{"compound": "InGaAl8As8Sb2", "space_group": "Pm", "method": "LAK", "theoretical VBM–CBM gap [eV]": 1.07}
{"compound": "Ba2CdZnO2S2", "space_group": "P3m1", "system": "(11-20) face, 6.1 Å slab", "method": "r2SCAN+rVV10", "theoretical VBM–CBM gap [eV]": 2.57}
{"compound": "Na3AuO2", "space_group": "P42/mnm", "system": "(100) surface, 9.7 Å film", "method": "HSE", "theoretical VBM–CBM gap [eV]": 2.57}
{"compound": "TiMnRuSn", "space_group": "F-43m", "system": "(110) face, 6.5 Å slab", "method": "PBEsol+DMFT", "theoretical VBM–CBM gap [eV]": 0.00}
{"compound": "In4P3As", "space_group": "R3m", "method": "r2SCAN+D4", "theoretical VBM–CBM gap [eV]": 0.68}
{"compound": "CaV2Ga4", "space_group": "I4/mmm", "method": "r²SCAN", "theoretical VBM–CBM gap [eV]": 0.00}
{"compound": "Sn3As2S6", "space_group": "P-3", "system": "(10-11) face, 8.8 Å slab", "method": "HSE", "theoretical VBM–CBM gap [eV]": 1.77}
{"compound": "RbAuSeS2", "space_group": "C2/c", "method": "LDA", "theoretical VBM–CBM gap [eV]": 1.43}